First-principles data

Within DFT (r2SCAN), a neutral missing Sn atom in trigonal ordered Sn0.25Si0.75C [P3m1] (32 atoms/cell) (remark: doubtful: the moment doesn't fit the electron count, so bands are partly filled on this k-mesh) is found to have a cell spin magnetic moment of 1.125 μ_B and a largest single-site spin moment (m_max) of 0.381 μ_B.
Mn replacing Sc (site 1 of 2) in rhombohedral scandium lead tin oxide Sc2PbSnO6 [R3] (substituted fraction x = 1/6) was studied in DFT (r2SCAN), where its cell spin magnetic moment equals 4 μ_B and its largest single-site spin moment (m_max) equals 3.726 μ_B.
Ba replacing La (site 2 of 2) in orthorhombic lithium lanthanum gold oxide LiLa4AuO8 [Cmmm] (substituted fraction x = 1/8) was studied in PBEsol+D3 (remark: doubtful), where its cell spin magnetic moment equals 0.934 μ_B.
A neutral Al interstitial in Ga2AlN3 [Cm] (36-atom cell) was studied in PW91, where its cell spin magnetic moment equals 0.999 μ_B and its largest single-site spin moment (m_max) equals 0.320 μ_B.